Simulation summary

Q: What does PBE give for InGa5P3As3 in P3m1, #156?
A: The atomic volume is 23.2 Å³ per atom.

Q: What does PET-MAD-S 1.6 (machine-learned potential) give for ZrTi3O8 in P-4m2 (-3% uniaxial strain along [001])?
A: The atomic volume is 11.9 Å³ per atom.